Simulation summary

r2SCAN+rVV10 gives a 6-atom Ni cluster on bare cubic TaN(100), distorted (lowest form found, unreacted with the surface) (remark: this method missed its lab check; rests on an intact structure that is metastable against reacting with the surface; the slab's magnetism may be an artefact; a soft, vacancy-free slab, unlike the real crystal; the flat form isn't level) a cluster binding energy per atom vs. separated adatoms on the surface (positive = bound) of 0.75 eV, an E_detach (one atom to an isolated adatom) of 1.10 eV, a formation energy per atom relative to the bulk metal of 0.93 eV, an Eb = (E_slab + n E_atom − E_cluster/slab)/n of 3.92 eV, a splitting energy into 4-atom + 2-atom adsorbed clusters of 1.04 eV and a splitting energy into 3-atom + 3-atom adsorbed clusters of 1.10 eV.
RPBE//rev-vdW-DF2 predicts that *BHOH → *BOH + *H over Mo(111) has an intrinsic activation energy of the surface step, from the adsorbed reactant of 0.24 eV.
r2SCAN gives a Ga atom (bonded to 4 O; 3.42 Å from the defect) at an O vacancy holding one H (charge -1; as H on metal; the missing O was bonded to 2 In, 1 Ga and 1 Zn; nearest metals In at 1.5 Å, In at 1.8 Å, In at 2.6 Å, In at 2.8 Å and Ga at 3.4 Å) in In-Ga-Zn oxide (amorphous, 2:3:1 metal atomic ratio) (remark: not checked against measurements; a learned potential made the glass; metals trap two of the electrons, and in HSE06 such forms are almost never as stable as charge +1; without the cell's charged background, about 0.2 eV higher per unit of positive charge; with the core hole its sign may differ) an initial-state ΔBE(Ga 1s) vs. the Ga mean in the defect-free film of 0.45 eV and an initial-state gallium 1s core-electron binding energy minus that of the same atom without the defect of 0.12 eV.
r2SCAN gives a Zn atom (bonded to 4 O; 3.66 Å from the defect) at an O vacancy holding one H (charge +1; as H on metal; the missing O was bonded to 1 In, 1 Ga and 1 Zn; nearest metals Zn at 1.9 Å, In at 2.2 Å, Zn at 2.7 Å, Ga at 2.9 Å and In at 3.2 Å) in low-density amorphous InGaZnO4 (5.24 g/cm³) (remark: such values missed their lab check; a learned potential made the glass) a ⁶⁷Zn quadrupole coupling C_Q (eQV_zz/h) of -26.2 MHz and an asymmetry parameter η of the electric field gradient tensor of 0.59.
LAK on r2SCAN geometries gives a Zn atom (bonded to 4 O at 1.94 to 2.24 Å) in In-Ga-Zn oxide (amorphous, 5:1:3 metal atomic ratio) (defect-free, melt-quenched sample 4) (remark: such values missed their lab check; a learned potential made the glass) a ⁶⁷Zn quadrupole coupling C_Q (eQV_zz/h) of 25.7 MHz.
LDA gives w-Al0.67Sc0.33N with Zn at 18.8% of the metal sites and charge-balancing vacancies at 6.25% of the N sites (unstressed, disorder represented by a single Al23Sc16Zn9N45 quasirandom cell) a longitudinal sound velocity v33^D of 7.19 km/s.
a collision-limit estimate on ωB97M-V//PBE0-D3(BJ) gives the gas-phase reaction AlF3(NCMe) → AlF3 + MeCN (NCMe: acetonitrile) (remark: not checked against measurements) a common logarithm of an upper bound on the high-pressure-limit rate constant in s⁻¹ at 200 °C of 2.9, a common logarithm of an upper bound on the high-pressure-limit rate constant in s⁻¹ at 300 °C of 5.4 and a common logarithm of an upper bound on the high-pressure-limit rate constant in s⁻¹ at 400 °C of 7.2.
r2SCAN predicts that an interstitial O2 molecule in amorphous In-Zn oxide (In:Zn = 5:1) (at a site beside a void where it rests at charge 0 as a triplet O2 molecule, with O bonded to no metal, and O bonded to In at 2.46 Å) (remark: a learned potential made the glass; not checked against measurements, and a related check on crystals missed; one site in one model) has a (0/-1) charge transition level below the CBM of 0.29 eV.
r2SCAN gives a Ge-for-Si substitution (Ge(Si)) in Si2CN4 in Aea2 a QTAIM charge of the Ge atom with the defect in the 0 charge state of 2.26 e.
rev-vdW-DF2//r2SCAN+rVV10 predicts that 4H-SiC(0001), with one H on each top Si atom, after adsorbing 6.1 O per nm² (0.98 nm² supercell) (remark: a rebuilt layer, which a real surface needn't reach; on the hexagonally stacked one of this polytype's two terraces; r2SCAN+rVV10 missed its lab check on level shifts; this coverage is unstable against its neighbours, or a lower structure was missed) has a change in the vacuum level from the unmodified surface, with potentials aligned deep in the slab of -1.97 eV.
harmonic transition-state theory on optB88-vdW//rev-vdW-DF2 predicts that SiH4(a) → SiH3(a) + H(a) on the Ru(0001) surface with a preadsorbed oxygen density of 7.9 atoms/nm² (supercell area of 1.02 nm²) (remark: the same calculation in rev-vdW-DF2 missed its lab check on clean surfaces' barriers) has a lg(k_rev/s⁻¹) at 300 °C, site-normalised, unit coverages of 12.8 and a log10(sr) at 300 °C, with sr the reactive sticking coefficient without blocking by the layer of 0.0.
ωB97M-V//ωB97X-D3(BJ) predicts that the gas-phase EI fragmentation CF3CH=CHF + e⁻ → [CF3CHCH]⁺ + F + 2e⁻ (parent molecule: (E)-1,3,3,3-tetrafluoropropene) has a thermodynamic threshold (T = 0 K) of 14.52 eV.
r2SCAN+rVV10 gives a C atom (in C6H17HfN2; bonded to 2 H, N and C; one of 2 alike) of the adsorbed product of the step O-Hf(NEtMe)3* + H2 → O-HfH(NEtMe)2* + HNEtMe (earlier: Hf(NEtMe)4 binds at O-H and loses NEtMe as HNEtMe) on α-cristobalite SiO2(101) with 4.9 Q³ silanols/nm² (adsorbed at a surface density of 0.61 × 10¹⁴ per cm²) (remark: the product may have lower forms) a C–H bond length of 1.10 Å, a C–N bond length of 1.46 Å, a d_C-C of 1.52 Å and a z coordinate relative to the highest non-hydrogen atom of the slab without adsorbate of 2.0 Å.
r2SCAN+rVV10 predicts that polar o-Hf0.5Zr0.5O2 with 6.25% of the cations replaced by Ga and 1.56% of the O sites left vacant as compensation ((001) layer under equibiaxial strain of 0%, one Hf15Zr15Ga2O63 special quasi-random cell, domain-wall-free switching with interchange of spacer and polar sublayers) (remark: this method missed its lab check; real films switch at far lower fields) has an ideal coercive field from the steepest point of the switching energy profile, forward of 8.2 MV/cm and an intrinsic coercive field from the maximum slope of the switching path, backward of 5.9 MV/cm.
harmonic transition-state theory on rev-vdW-DF2 gives the elementary step SiBr3Cl* + * → SiBr2Cl* + Br* on NbSi2(10-12) with Si termination (remark: this method missed its lab check on barriers) a log10 of the forward rate coefficient in s⁻¹ at 200 °C of 9.8, a log10 of the forward rate coefficient in s⁻¹ at 300 °C of 10.3, a log10 of the forward rate coefficient in s⁻¹ at 400 °C of 10.7, a lg(k_rev/s⁻¹) at 300 °C, site-normalised, unit coverages of -3.1 and a log10 of the probability of reaction per surface impingement from the gas at 300 °C of -2.7.
PBE0-D3(BJ) gives the gas-phase reaction BH2(SMe) → BH + MeSH (remark: not checked against measurements) an enthalpy of reaction at 298 K of 477.2 kJ mol⁻¹ and a ΔS of reaction at T = 298 K and p = 1 bar of 140 J/(mol K).
transition-state theory on rev-vdW-DF2//r2SCAN+rVV10 (no better than guessing on published processes) gives the initial uptake of tetrakis(dimethylamido)hafnium after the inhibitor butanal (100 Pa; a layer with a one-molecule gap in each cell wherever it stays) on bare W(110) versus AlN(0001), with NH2 on three in four of the top Al atoms and NH3 on the rest (precursor pressure of 10 Pa) (remark: this method missed its lab check on sticking probabilities; first steps on ideal surfaces, not a film's selectivity; this approach missed its lab check on selectivity; uptake on AlN is rough; uptake on W(110) may be too high) a log10 of the ratio of the uptake rate on W(110) to that on AlN at 150 °C of 4.2, a log10 of the ratio of the uptake rate on W(110) to that on AlN at 250 °C of 2.9 and a log10 of the ratio of the uptake rate on W(110) to that on AlN at 350 °C of 2.1.
r2SCAN on r2SCAN+rVV10 geometries gives a C atom (bonded to 2 F and C, and to Ru of the surface; one of 2 alike) of intact adsorbed hexafluorobutadiene on bare RuAl(110) surface (adsorbed at a surface density of 1.00 × 10¹⁴ per cm²) (remark: at best metastable, as a reacted form is lower) an atoms-in-molecules (AIM) charge on C in the ground state of 1.02 e, a Bader charge on core-ionised C, counting the hole's positive charge of 0.14 e and a Bader electrons gained by the adsorbate upon core-hole creation (overestimates the charge transfer) of 0.87.
ωB97M-V//ωB97X-D3(BJ) gives the gas-phase dissociation MoOCl(OMe)⁺ → MoO(OMe)⁺ + Cl (remark: not checked against measurements) a dissociation energy at 0 K of 3.65 eV.
LDA predicts that CdZrO3 with the perovskite structure (sp. gr. R3c, zero-stress lattice held fixed, one domain at 0 K, pseudocubic a, b, c from shortest to longest) (remark: not checked against measurements) has a zero-frequency relative permittivity along a of 26.2, a static permittivity in the b direction of 26.2 and a c-axis static κ of 26.6.
r2SCAN+rVV10 on rescaled r2SCAN geometries gives a N interstitial (N(i)) in IrSi in Pnma (most stable position, N coordination: 1 Si + 3 Ir, N source: N2(g)) (remark: not checked against measurements) a solution energy without ZPE correction of 1.67 eV and a heat of solution with the ZPE correction calculated in r2SCAN of 1.71 eV.
ωB97X-D3(BJ) predicts that the product complex of the gas-phase reaction HfI4 + Si(OCH3)(OSiH3)3 → Hf(OSi(OSiH3)3)I3 + CH3I (singlet; second reactant: a molecular model of a methoxy group; surface modeled: silica) has an entropy change from the isolated reactants at 298 K and 1 bar of -217.6 J/(mol K), a hafnium–oxygen interatomic distance for the additional bond joining the reactants of 2.34 Å, a MBO of the extra Hf–O bond between the two reactants of 0.29 and a Hirshfeld group charge Q of the atoms originating from the first reactant of 0.17 e.
rev-vdW-DF2 on r2SCAN+rVV10 geometries predicts that single Pt atom on freestanding GaS monolayer with one S vacancy in the top S layer (remark: not checked against measurements; the path crosses beside the opening) has an out-of-plane migration barrier through the layer, starting at the deepest site of 3.94 eV.
r2SCAN+rVV10 gives atomic gold adsorbed on a freestanding buckled honeycomb monolayer of antimony a stable defect charge q (EF = midgap) of 0.00 e.
r2SCAN+rVV10 predicts that the etch step (*Si)3SiBr + H(g) → Si-H-Si, with the radical bridging the two atoms whose bond has parted (H• breaking the Si-Si back bond) on Si(111) covered by 1 ML Br (one per top Si atom) (1.15 nm² supercell) (remark: not checked against measurements; its electronic state is in doubt) has an energy of reaction, separated reactants to product of -0.58 eV.
LAK predicts that bcc Sr (r²SCAN geometry) has a ρ₀λ figure of merit in the constant-mean-free-path approximation of 23.6 ×10⁻¹⁶ Ω m².
r2SCAN-D4/SMD//B3LYP-D4 with 12 explicit outer waters gives the aqueous half-reaction [SnF2(OH)4]²⁻ + 2 H⁺ + 2 e⁻ ⇌ [SnF2(OH)2]²⁻ + 2 H2O (remark: the method's mean absolute error on like measurements is 0.30 V) a standard reduction potential E° versus the standard hydrogen electrode of -0.08 V.
r2SCAN on HSE06 geometries predicts that the C–F complex (C(O)–F(i)) in monoclinic HfO2 in P2_1/c (charge 0, spin 1/2, on the O site with 3 Hf at a mean 2.08 Å, about C1 symmetry, nucleus: F with 3 Hf at 2.17 to 2.45 Å and 1 O at 2.48 Å, part of the defect, 2.53 Å from the atom with the most spin) (remark: a lower, rearranged state exists) has a spin density integrated over the atom's Voronoi cell of 0.027 electrons.
HISS predicts that substitutional N at the O site in amorphous In2O3 (at an O site with original In–O bond lengths of 2.09, 2.14 and 2.17 Å) (remark: a learned potential made the glass; not checked against measurements, and a related check on crystals missed; a single hole may be bound too weakly; one site in one model) has a (+1/0) charge transition level below the CBM of 0.38 eV, a (0/-1) charge transition level below the CBM of 0.10 eV, a (+1/0) charge transition level above the VBM of 2.50 eV and a (0/-1) charge transition level above the VBM of 2.79 eV.
r2SCAN with spin–orbit coupling gives Nb2CAs MAX phase in P6_3/mmc (r²SCAN geometry) a ρ₀λ product along a (constant mean free path approximation) of 13.9 ×10⁻¹⁶ Ω m², a ρ₀λ product along c (constant mean free path approximation) of 11.1 ×10⁻¹⁶ Ω m² and a resistivity-mean free path product ρλ in the constant-λ approximation (from the orientationally averaged conductivity) of 12.8 ×10⁻¹⁶ Ω m².
r2SCAN+rVV10 predicts that pseudomorphic iron on molybdenum (110) (2 atomic layers thick) has a work function Φ of 4.20 eV, a shortest adlayer–Mo(substrate) interatomic distance, first adlayer of 2.58 Å, an atoms-in-molecules (AIM) charge per atom of the first layer of -0.05 e, a magnitude of the Hirshfeld spin moment per top-layer atom of 3.05 Bohr magnetons and a d-band centre of the outermost atomic layer, referenced to the Fermi energy of -1.16 eV.
r2SCAN+rVV10 predicts that a freestanding Hf0.5Zr0.5O2 membrane with (011) faces and 8 cation layers, derived from the polar oIII polymorph (Pca2_1) (polar axis c, Hf and Zr in alternate planes, at +1.5% biaxial strain, with 1 × (OH⁻ added on the positive face and H⁺ added on the negative face) per 39 Å² cell) (remark: not checked against measurements) has an interplanar spacing of cation planes 1 and 2, indexed from the surface the polarization points toward of 1.354 Å, an interplanar spacing of cation planes 2 and 3, indexed from the surface the polarization points toward of 1.972 Å, an interplanar spacing of cation planes 3 and 4, indexed from the surface the polarization points toward of 1.702 Å, an interplanar spacing of cation planes 4 and 5, indexed from the surface the polarization points toward of 1.811 Å, an interplanar spacing of cation planes 5 and 6, indexed from the surface the polarization points toward of 1.719 Å and an interplanar spacing of cation planes 6 and 7, indexed from the surface the polarization points toward of 1.861 Å.